{"formula": "a-SiOCN containing 11 at.% H (Si40O40N18C10H14 cell)", "case": "reaction Si-N + H2S → Si-SH + H-N of one molecule with one Si-N bond, at one 1.75 Å bond picked for a low product, with the attacked Si bonded to 2 O and 2 N, and the leaving N to 3 Si at angles of 125° and 126° to the bond, in the product", "xc": "r2SCAN+rVV10", "remark": "the glass is a bond-switching model", "Bader charge on the attacked Si atom [e]": 3.08, "net Bader charge on the departing N [e]": -1.99, "Bader charge of the molecule-derived S [e]": -0.68, "q_Bader(transferred H) [e]": 0.45}